non-crystalline InGaZnO4 formed by cooling at 3 kelvin per picosecond, O atom (bonded to 1 Ga and 2 Zn at 1.80 to 1.91 Å), quenched sample no. 2, free of defects; LAK on r2SCAN geometries (remark: such values missed their lab check; a learned potential made the glass); C_Q(¹⁷O): 5.20 MHz